sodium cyanide (NaCN) (Pnma) by r2SCAN → highest Γ-point phonon frequency of the simulation cell 2159 cm-1
PtSnTe3S (P3m1), +0.5% uniaxial strain along [11-20] by r2SCAN+rVV10 → volume 26.3 A^3/atom